We ran harmonic transition-state theory on r²SCAN+rVV10//rev-vdW-DF2 on the reaction CH3CC* → CH2CC* + H* on Mo(321) (remark: the same calculation in rev-vdW-DF2 missed its lab check on barriers) and found that its log10 of the forward rate constant in s⁻¹ (200 °C) is 9.4, its log10 of the forward rate constant in s⁻¹ (300 °C) is 10.0, its log10 of the forward rate constant in s⁻¹ (400 °C) is 10.4 and its log10 of the backward rate constant in s⁻¹ (300 °C, per site at unit coverages) is 6.2.